Calculated properties

According to GGA-PBE, Sn on the Sb site (Sn_Sb) in Al₅As₄Sb (space group I4̄) (1 out of 4) has an a-axis length of 9.225 angstrom, a lattice parameter c of 5.834 angstrom, a doped-site bond distance d_avg, averaged over the 4 nearest neighbours of 2.646 angstrom and a volume change per atom of 0.243 %.

According to r²SCAN, S on the I site (S_I) in K₃ClI₂ (space group P3̄m1) (1 out of 8) has an a-axis length of 4.753 angstrom, a lattice parameter c of 11.92 angstrom, a doped-site bond distance d_avg, averaged over the 6 nearest neighbours of 3.359 angstrom and a volume change per atom of -2.092 %.